| compound | space group | system | functional | remark | result |
|---|---|---|---|---|---|
| Rh(CO)2/RhSi(011) (MnP-type, Si-terminated, axes b < a < c) | - | - | rev-vdW-DF2 | - | nearest surface Si distance from adsorbate Rh 2.32 angstrom; shortest Rh-Rh bond length at the adsorbate/surface interface 2.77 angstrom; longest Rh–C bond in the adsorbed species 1.90 angstrom; intramolecular C–O bond length of the adsorbed species 1.15 angstrom |
| interstitial H in non-crystalline In-Ga oxide of metal ratio In:Ga = 1:5 | - | averaged across samples, E_F at the CBM, relative to half the H2 energy | HISS | a learned potential made the glass; the activation energy is too high, to judge by measurements | sum of the lowest formation energy and the long-range migration barrier, charge +1 1.27 eV |
| I-for-Te substitution in a freestanding 2H-phase MoTe2 monolayer | - | - | r2SCAN+rVV10 | such values missed their lab check | transition level ε(1+/0) measured from the VBM 0.73 eV; transition level ε(1+/0) measured down from the CBM 0.44 eV; vacuum-referenced (+1/0) charge transition level -4.34 eV; transition level ε(0/1-) measured from the VBM 1.28 eV; transition level ε(0/1-) measured down from the CBM -0.10 eV; vacuum-referenced (0/-1) charge transition level -3.80 eV |
| RuCl(CO)3 adsorbed on the Ru(0001) surface | - | - | rev-vdW-DF2 | - | net QTAIM charge on the adsorbate -1.14 e; adsorption-induced work function change at a coverage of one adsorbate per 1.02 nm² 0.52 eV; highest harmonic vibrational frequency of the adsorbate 1799 cm^-1 |
| GaEt3 adsorbed on Si(111), with one H on each top Si atom | - | molecular adsorbate, areal density 0.87 nm⁻² | r2SCAN+rVV10 | - | net atoms-in-molecules (Bader) charge on the adsorbate -0.04 e; adsorption-induced vacuum level shift 0.09 eV |
| H2* → 2 H* on (CH3)3CN-precovered Mo(110) (1.7 (CH3)3CN/nm²) | - | A = 1.75 nm² | rev-vdW-DF2 | not checked against measurements | ΔE_rxn (species adsorbed separately) -1.14 eV |
| amorphous HfO2 film on amorphous In2O3 | - | O atom (bonded to 1 H at 0.98 Å and 2 In at 2.05 to 2.15 Å; bonded to the added H; 2.9 Å into the amorphous In2O3 from the interface) at an O vacancy with added 2 H (charge +4; 0.3 Å into the amorphous In2O3 from the interface) in a stack | HSE06 ΔSCF | atoms' shifts narrowly missed their lab check; one small model of the interface; includes a wider rearrangement of the stack; atoms move off their sites; the passivant doesn't stay bonded at the defect | O 1s CLS vs. the same atom with the defect absent 2.76 eV |
| Hf0.5Zr0.5O2:(Lu,Ta) in the polar Pca2₁ phase, on 6.25% and 6.25% of cation sites respectively | - | σ = 0, Hf14Zr14Lu2Ta2O64 SQS (one configuration), homogeneous P reversal through P4_2/nmc | HSE06 on r2SCAN+rVV10 geometries | - | calculated energy gap (at the transition state) 5.46 eV |
| amorphous In-Ga oxide (In:Ga = 1:1) | - | H atom (of a hydroxyl; nearest O at 0.971 and 2.23 Å; its O has Ga at 1.95 Å (which has 5 O), In at 2.09 Å (6 O), In at 2.49 Å (6 O)) at interstitial H (charge +1; as a hydroxyl; nearest metals Ga at 2.5 Å, Ga at 2.6 Å, In at 2.7 Å, In at 3.0 Å and In at 3.0 Å) | HSE06 on r2SCAN geometries | such values missed their lab check, which had only other elements; a learned potential made the glass | quadrupolar coupling C_Q(²H) 0.277 MHz; η_Q 0.06 |
| an interstitial N2 molecule in amorphous In-Ga-Zn oxide (In:Ga:Zn = 5:1:3) | - | at a site beside a void where it rests at charge 0 as an N2 molecule, with N bonded to Zn at 2.18 Å, and N bonded to In at 2.53 Å, Fermi level at the conduction band minimum, against N2 gas | HSE | a learned potential made the glass; not checked against measurements; without dispersion; one site in one model | formation energy in charge state 0 1.81 eV |
| hydroxyl-terminated α-Al2O3(0001) (15.3 μ-OH/nm²) | - | band of the O-H stretch of OH bonded to two Al (the higher in wavenumber of 2 such; 3 modes per cell) at the reacting site before the step O-H* + MoF6 → O-MoF5* + HF, simulation cell of 1.4 nm² | GGA-PBEsol | not checked against measurements | IR intensity per cell with the field normal to the surface 36 km/mol |
| 0.25 ML O(fcc)/Ir(111)-(2×2) | - | C atom (bonded to H and 2 C, and to Ir of the surface) of intact adsorbed hexafluoroacetylacetone (enol), at a coverage of 0.98/nm² | PBEsol ΔSCF on r2SCAN+rVV10 geometries | not checked against measurements; a bond of the surface opens | core-level C 1s binding-energy shift (relative to C bonded to H and 2 C in gaseous Hhfac, after adding the adsorbate-free surface's work function) -1.93 eV |
| monoclinic HfO2 | P21/c | vacancy of O, on the O site with 4 Hf neighbours at a mean 2.20 Å, net spin 1 μB at charge +1 and 0 μB at charge 0, in a metastable form at charge +1 | DD-r2SCAN | such barriers missed their lab check, and real ones can be far lower | classical barrier to electron trapping by the defect in charge state +1, from configuration-coordinate curves 0.50 eV; Marcus barrier for electron capture in charge state +1 0.46 eV |
| alpha-quartz SiO2 | - | Al_Si–H_i pair, charge +1, spin 1/2, about C1 symmetry, nucleus: Si with 4 O at 1.60 to 1.61 Å, 3.66 Å from the atom with the most spin | r2SCAN on HSE06 geometries | HSE06, which gave the structure, may spread the hole too far | site spin magnetisation (Voronoi-cell integration) -0.004 electrons |
| SiH adsorbate layer on Si-terminated IrSi(011), indexed with b < a < c | - | A = 1.57 nm² | RPBE//rev-vdW-DF2 | not checked against measurements; at best metastable in rev-vdW-DF2; lies above a mixture of thinner and denser layers in rev-vdW-DF2 | average formation energy per adsorbed species at 11.4 per square nanometre, relative to SiH4 and H2 in the gas phase -0.16 eV |
| zincblende Al0.83Sc0.17N with 12.5% Lu cation substitution | - | relaxed lattice parameters and positions (zero stress), one Al34Sc8Lu6N48 SQS, no configurational averaging | r2SCAN+rVV10 | - | effective CN of N 3.8; mean N bond length 1.948 angstrom |